Simulation summary

At the r²SCAN+rVV10 level, the band of the Ti-O stretch of O bonded to Mo and Ti (the lower in wavenumber of 2 such; one mode per cell) at the reacting site after the step MoO2Cl2 → MoO2Cl* + Cl* on bare TiN(100) (cell area 1.2 nm²) (remark: the product may have lower forms) shows a bond length averaged over the stretching bonds of 1.993 Å and a k∥ (Cartesian, interatomic, along the bond) of 6.6 eV/Å².

At the HSE06 level, the (Sr_La–Sr_La) defect complex in rhombohedral AlLaO3 [R-3c] (global-minimum configuration found for each charge state) (remark: rough, as the host's stress is far from linear; depends on the cell's size; not checked against measurements) shows a lowest eigenvalue of the elastic dipole tensor in charge state 0 (positive for lattice expansion) of -7.7 eV, an intermediate eigenvalue of the elastic dipole tensor in charge state 0 (positive for lattice expansion) of 9.8 eV and a largest principal value of the elastic dipole tensor in charge state 0 (positive for lattice expansion) of 19.9 eV.

At the ωB97X-D3(BJ) level, the product complex of the gas-phase ligand exchange ZrH2F2 + SiH4 → ZrH3F + SiH3F (singlet) shows a ΔS with respect to the free reactants at 298 K and 1 bar of -123.6 J/(mol K) and a Hirshfeld partial charge summed over the first reactant's atoms of -0.09 e.

According to r2SCAN, H interstitial near the Si(111) interface with SiO2 (on the a-SiO2 side, 5.2 Å from interface 1, bonds to H: 1 at charge +1, 1 at charge -1) (remark: one site in one model; one charge is only metastable; its rebonding leaves an atom further out short of a bond; the defect moves or rebonds away from this site; the same calculation in HSE06 missed its lab check) has a thermodynamic transition level ε(+1/0) relative to the Si valence band maximum of -0.02 eV.

At the binary-encounter-Bethe (BEB) theory on G0W0 levels//ωB97X-D3(BJ) level, gaseous Mo(iPrCp)H (name: hydrido(isopropylcyclopentadienyl)molybdenum) (remark: not checked against measurements; a ground state's spin is unsure) shows a total ionization cross section at an incident electron energy of 8 eV of 0.602 Å², a total ionization cross section at an incident electron energy of 10 eV of 1.83 Å², a total ionization cross section at an incident electron energy of 12 eV of 3.60 Å², a total ionization cross section at an incident electron energy of 15 eV of 6.91 Å², a total ionization cross section at an incident electron energy of 20 eV of 12.9 Å² and a total ionization cross section at an incident electron energy of 30 eV of 21.2 Å².

According to r²SCAN on HSE06 geometries, the (C_N–C_N) defect complex in BN [F-43m] (charge +1, spin 1/2, about C2v symmetry, nucleus: N with 4 B at 1.51 to 1.59 Å, 2.74 Å from the atom with the most spin, mean of 4 alike) has a ¹⁴N nuclear quadrupole coupling constant of 0.39 MHz and a local spin population from Voronoi analysis of 0.018 electrons.

At the r2SCAN level, an O atom (bonded to 2 In and 2 Ga; 2.58 Å from the defect) at an O vacancy holding one H (charge -1; as H on metal; the missing O was bonded to 4 In; nearest metals In at 2.1 Å, In at 2.2 Å, In at 2.3 Å, In at 2.4 Å and Ga at 2.7 Å) in amorphous indium-gallium oxide (2:1 In:Ga) (remark: not checked against measurements; a learned potential made the glass; it may ionize in a larger cell; metals trap two of the electrons, and in HSE06 such forms are almost never as stable as charge +1; without the cell's charged background, about 0.2 eV higher per unit of positive charge; with the core hole its sign may differ) shows an initial-state contribution to the O 1s binding energy shift from the average over O atoms in the defect-free film of 0.40 eV and an initial-state O 1s core-level binding energy shift relative to the same atom in the defect-free structure of 0.00 eV.

According to transition-state theory on r²SCAN+rVV10, the reaction SiH3CH3(g) → SiH3* + CH3* (dissociative adsorption; the two halves go to neighbouring atoms of two dimers in one row) at whichever two nearby dimer atoms give the lowest path (bare Ge and bare Ge) on clean (001) surface of germanium with 2×1 periodicity (2.56 nm² surface cell) (remark: this method missed its lab check on barriers; a lower path may exist) has a log10(rate/s⁻¹) per free site from the gas at 1 Torr, 300 °C of -7.2, a log10(rate/s⁻¹) per free site from the gas at 1 Torr, 400 °C of -5.9, a log10(rate/s⁻¹) per free site from the gas at 1 Torr, 500 °C of -5.0, a log10 of the rate constant in s⁻¹ from the adsorbed state at 300 °C of -0.6, a log10 of the rate constant in s⁻¹ from the adsorbed state at 400 °C of 1.2 and a log10 of the rate constant in s⁻¹ from the adsorbed state at 500 °C of 2.6.